Computed values

Cl$_{6}$MnRbSe (P1); r2SCAN+U+rVV10; formation energy -1.11 eV per atom